- orthorhombic SrCa3Pt (Cmmm, no. 65): r2SCAN volume 35.3 Å³/atom
- B2 ScAl (Pm-3m): PBEsol energy of formation -0.47 eV/atom
- anti-Ruddlesden–Popper Ca4As2O: r2SCAN+rVV10 shear modulus 47 GPa, Young's modulus 113 GPa
- rhombohedral Co4ZnSi3 (R3, no. 146): r2SCAN bulk modulus 212 GPa
- cubic NaPF6 (Fm-3m, no. 225): DD-r2SCANH excess of the least direct gap over the band gap by DD-r2SCANH 0.00 eV
- orthorhombic Ca2SbH (Cmcm, no. 63): HSE06 calculated least direct gap 1.89 eV
- tetragonal LaPt2GaSi (P4/nmm, no. 129): r2SCAN net moment 0.00 μB/atom
- orthorhombic Ti4Zn3Al (Pmmm, no. 47): r2SCAN density 5.53 g/cm³, energy above competing phases -1 meV/atom, cohesive energy 3.65 eV/atom, states at Fermi level 0.46 per eV per atom